We ran MACE-MPA-0 (machine-learned potential) on tetragonal Ti2YLaO6 (P4/mmm) and found that its lowest optical phonon at the zone centre (negative if imaginary) is -125.8 cm⁻¹.
We ran MACE-MPA-0 (machine-learned potential) on tetragonal TaBiCa2O6 (P4/mmm) and found that its lowest optical phonon at the zone centre (negative if imaginary) is -230.7 cm⁻¹.
When monoclinic Cu7InO4 (C2/m) is calculated with PBEsol, the lowest optical phonon at the zone centre (negative if imaginary) is 32.98 cm⁻¹.
When a two-dimensional structure of arsenic triselenide (As2Se3) (in-plane ε_xx = ε_yy = +2.4%) is calculated with r²SCAN (remark: doubtful: it relaxed to a cell whose proportions differ from the given one's by over 8%), the lowest optical phonon at the zone centre (negative if imaginary) is 26.20 cm⁻¹.